Calculated properties

Compound	Symmetry	Method	Remark	Result	observed
GaS	R3̄m, no. 166	DFT-r2SCAN	-	volumetric mass density 3.75 g/cm³; energy relative to the most stable decomposition products 5 meV/atom; crystal binding energy relative to isolated atoms 3.67 eV/atom	GaS (hexagonal (lamellar), P63/mmc): density = 3.86 g/cm³
GaSiAs	Cmc2₁, no. 36	r2SCAN+rVV10	-	shear modulus G 53 GPa; modulus of elasticity 130 GPa	-
RaAc₁₁Sb₄Te₈	P3̄m1, no. 164	r2SCAN+rVV10	-	surface energy of the most stable facet and termination 0.59 J/m2	-
Ti₆PdAu	Pm3̄, no. 200	DFT-r2SCAN	-	average volume per atom 16.3 Å³ per atom	-
Be₂GeSiN₄(110) surface	Pc, no. 7	DFT-r2SCAN	may be polar	surface energy per unit area 2.28 J/m2	-
Ta₅Nb₄Mo₃B₄C₈(001) surface	Amm2, no. 38	DFT-r2SCAN	on the first side of (001), O next to Nb, H to C and Nb	kinetic barrier to dissociative adsorption of H₂O gas with the r2SCAN meta-GGA 0.03 eV; energy barrier for H₂O dissociation from the molecularly adsorbed state (r²SCAN) 0.64 eV; energy of the H₂O dissociation transition state with the r2SCAN functional 0.03 eV	-
Mg₁₅Zn₄O₁₉	R3̄, no. 148	G0W0 with the Bethe-Salpeter equation (from r2SCAN)	-	G0W0-BSE energy of the first direct exciton 5.83 eV; calculated electron–hole binding energy counted in the optical gap E_opt 0.47 eV	-
Zn₂₉In₂O₃₂	Amm2, no. 38	DFT-r2SCAN	-	net magnetic moment μ 0.00 μB per atom	-
Si₂ON₂	Imm2, no. 44	DFT-r2SCAN	-	bulk modulus 125 GPa	-
Li11Ti24N36	Cmm2	DFT-r2SCAN	-	ΔEf -1.55 eV/atom	-
V3Mo2Re4N8	Pmn21	DFT-r2SCAN	-	average volume per atom 10.2 Å³ per atom	-
Ti₃VCo₂O	Fd3̄m, no. 227	DFT-PBEsol	the magnetic order is undecided	largest site-resolved magnetic moment 0.21 Bohr magnetons; magnetisation μ0M 0.11 T; absolute DOS spin polarization at EF 17 %; E(lowest non-FM order) − E(FM) 2 meV per magnetic atom	-
TiV₂MoO₁₀	P4, no. 75	r2SCAN+U	-	ΔEf -2.37 eV/atom	-
Co₃₂Si₁₅B	Pm, no. 6	DFT-r2SCAN	-	bulk modulus 229 GPa	-
Co₄Al₅Si	C2/m, no. 12	DFT-r2SCAN	-	average volume per atom 12.9 Å³ per atom	-
Zn₂Be₃Te₅	C2, no. 5	DFT-r2SCAN	-	bulk modulus 55 GPa	-